Calculated properties

Pb3Bi5SbTe12, sheet
functional: DFT (PBEsol)
EA: 4.4 eV

Cs2O(11-20) surface (R-3m), film thickness 4.3 Å
functional: HSE06 hybrid DFT
EA: 1.2 eV
experiment: Cs2O (R-3m): electron affinity = 0.6 eV (n-type)

ordered In0.5Al0.5GaS3(010) surface (Cm), film thickness 7.4 Å
functional: HSE06@PBE
EA: 4.3 eV

Ge2SiC(11-20) surface (P3m1), film thickness 7.2 Å
functional: DFT (PBEsol)
EA: 4.6 eV

diaspore (HAlO2), (010) surface plane, film thickness 4.3 Å
functional: r2SCAN meta-GGA
EA: 4.3 eV

Sn3SSe5 (Cm), freestanding sheet, 2-layer-thick film
functional: PBE+D3(BJ)
remark: doubtful
EA: 5.2 eV

PbSeO3 (P2_1/m), freestanding sheet, thickness 1 layer
functional: HSE06@PBE
EA: 2.0 eV

ordered Mg0.25Cd0.75S(010) surface (P2_1/m), film thickness 7.6 Å
functional: PBEsol+D3
EA: 4.6 eV

AlN, (110) film, about 11 Å thick
functional: HSE06@PBE
EA: 2.7 eV

RbLi2H3(11-20) surface (P-3m1), film thickness 10.0 Å
functional: DFT (PBE)
remark: doubtful: the cells may differ in a second way, such as a distortion that only some of them made, so their differences needn't come from the stated change
EA: 0.9 eV

gamma-CuI(110) surface (F-43m), film thickness 10.6 Å
functional: r2SCAN+D3(BJ)
EA: 2.8 eV
experiment: CuI (F-43m): electron affinity = 3 eV

tetragonal SrTiO3(100) surface, film thickness 5.6 Å
functional: DFT (PBE)
EA: 2.3 eV
experiment: SrTiO3 (Pm-3m): electron affinity = 3.9 eV

ordered Ge0.5Si0.5O2(001) surface (P2_1), film thickness 7.0 Å
functional: HSE06@PBE
EA: 4.5 eV

ordered In0.5Ga0.5Se (R3m), freestanding sheet, 2-layer-thick film
functional: HSE06@PBE
remark: doubtful
EA: 4.4 eV

Al3N2As(100) surface (Imm2), film thickness 9.9 Å
functional: DFT (PBEsol)
EA: 3.9 eV

ReAg2Cl6 (R-3), freestanding sheet, thickness 1 layer
functional: rev-vdW-DF2
EA: 5.7 eV

ordered AgBr0.5I0.5(100) surface (C2/m), film thickness 19.2 Å
functional: DFT (PBE)
remark: doubtful: the cells may differ in a second way, such as a distortion that only some of them made, so their differences needn't come from the stated change
EA: 4.3 eV

SnS(010) surface (Pnma), film thickness 6.0 Å
functional: DFT (PBEsol)
EA: 4.3 eV
experiment: SnS (Pnma): electron affinity = 3.65 eV (single crystal, 300 K, XPS and IPES)

zinc-blende Si0.5Ge0.5(110) surface (F-43m), 3.9 Å film with H-terminated surfaces
functional: DFT (PBEsol)
EA: 2.9 eV

HfGeO4(100) surface (Cmmm), film thickness 13.0 Å
functional: DFT (PBE)
EA: 6.7 eV

ordered CdS0.5Se0.5(11-20) surface (P3m1), film thickness 8.6 Å
functional: r2SCAN+D4
EA: 4.2 eV

wurtzite CdTe (P63mc), (10-10) surface, 11.8 Å film
functional: DFT (PBEsol)
EA: 3.8 eV
experiment: CdTe (F-43m): electron affinity = 4.28 eV (p-type)

ordered SnS0.5Se1.5 (P2_1/m), freestanding sheet, 2-layer-thick film
functional: PBEsol+D3(BJ)
EA: 5.3 eV

ordered In0.5Ga0.5N(010) surface (Cm), film thickness 10.1 Å
functional: DFT-LDA
EA: 5.0 eV